rev-vdW-DF2 gives the reaction Hf(NH3)Cl4* → Hf(HCl)(NH2)Cl3* on Hf/N-terminated HfN(100) (remark: this method puts whole depositions too far uphill; the program warned about an electronic state) a reaction energy (each species adsorbed separately) of 1.54 eV.
transition-state theory on ωB97M-V//r²SCAN+rVV10 with a CCSD(T) cluster correction gives the reaction PH3(g) + Cl* → PH2* + HCl(g) (exchange with a surface group; the two bonds swap partners) at a surface Si atom on chlorine-covered silicon (001) 2×1 surface (2.36 nm² cell) (remark: not checked against measurements) a log10 of the rate of crossing the barrier in s⁻¹ (from the gas at 1 Torr, per free site, 400 °C) of -5.2, a log10 of the rate of crossing the barrier in s⁻¹ (from the gas at 1 Torr, per free site, 600 °C) of -3.4, a log10 of the rate of crossing the barrier in s⁻¹ (from the gas at 1 Torr, per free site, 800 °C) of -2.3 and a log10 of the rate of crossing the barrier in s⁻¹ (from the gas at 1 Torr, per free site, 1000 °C) of -1.4.
r²SCAN-D4//ωB97X-D3(BJ) gives gaseous GaMe2(NHMe) (name: dimethyl(methylamido)gallium) (remark: this method's mean absolute error is over its lab check's limit) a vertical ionization energy of 8.25 eV.
HSE06 on r²SCAN geometries predicts that a Ga atom (neighbours O at 1.79, 1.82 and 1.83 Å; H at 1.84 Å; nearest metal In at 3.15 Å; 1.84 Å from the defect) at an O vacancy holding one H (charge +1; as H on metal; the missing O was bonded to 2 Ga and 1 Zn; nearest metals Zn at 1.9 Å, Ga at 1.9 Å, Ga at 1.9 Å, Ga at 3.2 Å and Ga at 3.4 Å) in amorphous InGaZnO_x (In/Ga/Zn molar ratio 1/1/4) (remark: such values missed their lab check; a learned potential made the glass) has a quadrupole coupling C_Q of ⁷¹Ga of 32.7 MHz and a field-gradient asymmetry η of 0.62.